First-principles data

## Sc2InAlN4 (P2/m)
PET-OMAD-S (machine-learned potential) results
formation energy per atom: -1.2 eV per atom